compound	system	method	remark	result
MoO2Cl2(ads) on NH-precovered Mo(110) with a NH areal density of 7.1 × 10^14 cm⁻²	1.12 nm² of surface per periodic cell	rev-vdW-DF2	this method missed its lab check on clean surfaces; the layer rearranges into a higher form than its reference, and a lower one may exist; an adsorbed state may be short-lived; it may split as it lands; the layer has a lower arrangement that the search missed; the search may have missed a lower arrangement of the layer	adsorption energy E_ads (negative = bound) -4.44 eV; shift in adsorption energy vs. the clean surface (positive if weaker) 0.55 eV
CF2 on the siloxane-terminated α-quartz SiO2(0001) surface	adsorbed as the whole molecule, 0.70 per square nanometre	r2SCAN+rVV10	not checked against measurements	adsorption energy (negative if bound) -0.20 eV
NO on AlN(0001) where each top Al atom carries either NH2 (three in four) or NH3 (one in four)	adsorbed as the whole molecule, 1.00 per square nanometre	r2SCAN+rVV10	not checked against measurements; the slab has an unscreened polarization field	adsorption energy (negative if bound) -0.24 eV
C2H4 adsorbed on Si(100)-(2×1), with one OH and one H on each dimer, and every OH on the same side of the row	coverage 0.85 per nm², intact	rev-vdW-DF2//r2SCAN+rVV10	not checked against measurements; at best metastable, as a reacted form is lower in r2SCAN+rVV10	adsorption energy (negative if bound) -0.29 eV
WCl5 adsorbed on fluorinated α-Al2O3(0001), with 15.3 bridging F per nm²	coverage 0.73 per nm², intact	HSE06-D3//r2SCAN+rVV10	not checked against measurements	adsorption energy (negative if bound) -0.59 eV
Sn(NMe2)4 adsorbed on W(110), with half a layer of O in threefold hollows (2×1)	adsorbed as the whole molecule, 0.88 per square nanometre	r2SCAN+rVV10	not checked against measurements; at best metastable, as a reacted form is lower in r2SCAN+rVV10	adsorption energy (negative if bound) -2.64 eV
HF* on N-precovered Ir(211), 3.7 N nm⁻²	1.09 nm² of surface per periodic cell	rev-vdW-DF2	this method missed its lab check on clean surfaces	adsorption energy E_ads (negative = bound) -0.31 eV; shift in adsorption energy vs. the clean surface (positive if weaker) -0.03 eV
MoO2Cl2 on the hydroxylated (001) facet of monoclinic-phase HfO2 bearing 7.6 bridging OH nm⁻²	adsorbed as the whole molecule, 0.95 per square nanometre	HSE06-D3//r2SCAN+rVV10	not checked against measurements	adsorption energy (negative if bound) -2.22 eV
Ta(OEt)5 adsorbed on bare Cu(111)	adsorbed as the whole molecule, 0.67 per square nanometre	vdW-DF2	the same calculation in r2SCAN+rVV10 missed its lab check; counts from the monomer, though the vapour can be largely dimers	adsorption energy (negative if bound) -0.84 eV
HI adsorbed on bare TiN(100)	coverage 0.86 per nm², intact	r2SCAN+rVV10	this method missed its lab check; the program warned about an electronic state; at best metastable, as a reacted form is lower in r2SCAN+rVV10	adsorption energy (negative if bound) -0.43 eV
OH/GaAs(110), clean surface	adsorbed as the whole molecule, 0.74 per square nanometre	RPBE-D3//r2SCAN+rVV10	the same calculation in r2SCAN+rVV10 missed its lab check	adsorption energy (negative if bound) -2.46 eV
CH3(ads) on CHC-precovered Rh(111) with a CHC areal density of 4.0 × 10^14 cm⁻²	1.01 nm² of surface per periodic cell	rev-vdW-DF2	this method missed its lab check on clean surfaces; the surface itself rearranges; the layer rearranges into a lower form than its reference	adsorption energy E_ads (negative = bound) -1.97 eV; shift in adsorption energy vs. the clean surface (positive if weaker) 0.16 eV
ZrCl4/r-TiO2(110) (clean)	adsorbed as the whole molecule, 0.87 per square nanometre	RPBE-D3//r2SCAN+rVV10	not checked against measurements; depends on the slab's thickness; at best metastable, as a reacted form is lower in r2SCAN+rVV10	adsorption energy (negative if bound) -1.58 eV
trifluoroacetylacetone (enol) adsorbed on hydroxylated monoclinic ZrO2(-111), with 4.5 bridging OH per nm²	adsorbed as the whole molecule, 0.75 per square nanometre	HSE06-D3//r2SCAN+rVV10	not checked against measurements; at best metastable, as a reacted form is lower in r2SCAN+rVV10; a bond of the surface opens	adsorption energy (negative if bound) -1.81 eV
SiMe3(OMe) adsorbed on β-Si3N4(0001) with 6.0 NH2 and 6.0 NH per nm²	adsorbed as the whole molecule, 0.67 per square nanometre	RPA+rSE@PBEsol//r2SCAN+rVV10	not checked against measurements	adsorption energy (negative if bound) -0.45 eV
NMe3 adsorbed on bare NiSi(010), in the setting Pnma, whose b is the shortest axis	adsorbed as the whole molecule, 0.89 per square nanometre	r2SCAN+rVV10	not checked against measurements; the thin slab distorts	adsorption energy (negative if bound) -1.50 eV
TiI3 on the Si-terminated (111) surface of C54-phase TiSi2	-	RPBE//rev-vdW-DF2	the same calculation in rev-vdW-DF2 missed its lab check	adsorption energy E_ads (negative = bound) -1.29 eV; formation energy w.r.t. Ti(s) + HI(g) + H2(g) -3.88 eV
O2 adsorbed on Ru(0001) precovered with 1.3 dmpd per nm²	1.59 nm² cell, dmpd: 2,4-dimethylpentadienyl	RPBE//rev-vdW-DF2	the same calculation in rev-vdW-DF2 missed its lab check on clean surfaces; an adsorbed state may be short-lived; only a state on top of the layer, and a chemisorbed one may have been missed	adsorption energy E_ads (negative = bound) -0.04 eV